DFT results

According to HSE06-D3(BJ)//r2SCAN+rVV10 with a CCSD(T) cluster correction, the etch step (*Si)(*SiH)2SiH + HCl(g) → (*SiH)2SiHCl + *SiH (HCl breaking the Si-Si back bond) on Si(110) with a single hydrogen atom chemisorbed on each first-layer silicon atom (cell area 1.25 nm²) (remark: not checked against measurements) has an E$_{ads}$ of the reactant (negative if bound) of -0.14 eV and a ΔE (separated reactants → product) of -0.34 eV.
According to HSE06-D3(BJ)//r2SCAN+rVV10, the reaction SiH2Cl2(g) → SiHCl2* + H* (dissociative adsorption) at the two atoms of one dimer (bare Ge and bare Ge) on clean Si0.5Ge0.5(001)-2×1, strained to the lattice of Si (−2.0%) (2.36 nm² cell) (remark: not checked against measurements; one random arrangement of the alloy) has a reactant adsorption energy (negative if bound) of -0.53 eV and a reaction energy ΔE, separated reactants → product of -1.79 eV.
According to RPBE//r2SCAN+rVV10, the reaction O-H* + AlMe3 → O-AlMe2* + CH4 (first ligand exchange) on amorphous SiO2 with 4.1 OH per nm² (1.45 nm² cell) (remark: not checked against measurements; one patch of a glass that a learned potential made) has an E$_{ads}$ before reaction (negative = bound) of -0.24 eV, a reaction energy from separated reactants to separated products of -2.00 eV, an energy of the separated products relative to the separated reactants for the best site identified of -2.10 eV, an energy of the adsorbed products relative to the separated reactants, prior to desorption of -1.83 eV and a ΔE$_{des}$ (gaseous product) of -0.17 eV.